DFT results

CaSeS (space group Cmcm) by rev-vdW-DF2 → E_form -1.33 eV per atom